formula & space group & system & method & remark & result \\
\hline
Nb2GaC MAX phase & P63/mmc & -0.75% biaxial strain in the (0001) plane & mBEEF & - & volume 14.1 Å³/atom \\
Sc2InTe & R3m & - & DFT-r2SCAN & doubtful & mean Fermi velocity 2.798 10⁵ m/s \\
MgAu₃In₂ & P-3m1 & - & DFT-r2SCAN & - & formation energy -0.30 eV/atom \\
ZnInAsSe & R3m & - & DFT-HSE06 & - & computed band gap 0.95 eV \\
Al₃As₂Sb & I-4m2 & - & DFT-PBEsol & - & lowest optical phonon at the zone centre (negative if imaginary) 67.11 cm⁻¹ \\
LaYAgZn & F-43m & - & DFT-r2SCAN & - & volume 25.4 Å³/atom \\
MgCdZn₂S₄ & Amm2 & - & DFT-PBEsol & - & formation energy -0.92 eV/atom \\
TiZrTa2N4 & Pmm2 & - & r2SCAN+rVV10 & - & formation energy -1.62 eV/atom \\
Sr₂NbO₄ & I4/mmm & at 10 gigapascals & MACE-MPA-0 (machine-learned potential) & - & lowest optical phonon at the zone centre (negative if imaginary) 99.54 cm⁻¹ \\
BaCaZnBiAs & Cmc2₁ & - & MACE-MPA-0+D3(BJ) (machine-learned potential) & - & formation energy -0.83 eV/atom \\
Ba₂SrAs₂ & P-3m1 & - & DFT-r2SCAN & - & volume 36.6 Å³/atom \\
NbW & Cmme & - & DFT-r2SCAN & - & transverse speed of sound in a polycrystal 2.480 km/s; elastic Debye temperature 323.6 K \\